First-principles data

When hexagonal Ga2Rh3La [P6/mmm] is calculated with PET-OMAD-S (machine-learned potential), the volume per atom is 17.1 Å3/atom.

When cubic VGe [P213] is calculated with HSE12, the volume per atom is 13.9 Å3/atom.